Crystal & System & Method & Remark & ΔG at 25 °C from the separated reactants to the first transition state (Ge–O bond formation with hydrogen transfer) [kJ/mol] \\
\hline
reaction of Ge(OH)3-NHGe(OH)3 (a model cluster for the oxidized germanium nitride surface) with H2O2 in water that breaks the Ge–N bond without O–O cleavage & 3 additional explicit water molecules, 1 M etchant, associative mechanism & LC-ωPBE-D3(BJ)/SMD//B3LYP-D4 & this method missed its lab check; in ωB97M-V/SMD it lies below a neighboring minimum, so is no barrier from that side & 50.3 \\
the aqueous cleavage of the Ge-Si bond of Ge(OSiH3)(SiH3)2-SiH3 (a cluster model of SiGe under its native oxide) by OH⁻ & 3 further explicit waters, etchant at 1 mol/L, associative path & ωB97M-V/SMD//B3LYP-D4 & this method missed its lab check; in ωB97M-V/SMD it lies below a neighboring minimum, so is no barrier from that side & 27.4 \\